- Mo4HfSiN2 in P-6m2: DFT-LDA formation energy -0.35 eV/atom
- rhombohedral Rb$_{4}$TlH$_{5}$ in R$\bar{3}$m: TPSS (remark: doubtful: it includes the strain energy of another functional's geometry) formation energy -0.04 eV/atom